Compound; System; Method; Remark; Stable charge from the valence band maximum to the conduction band minimum of Si0.25Ge0.75 [e]
O vacancy near the interface of SiO2 on relaxed Si0.25Ge0.75(001); 0.5 Å into the amorphous SiO2 from interface 2, at a site bonded to 2 Si; HSE06 hybrid DFT; "one site in one model; shallow levels aren't counted"; 0.00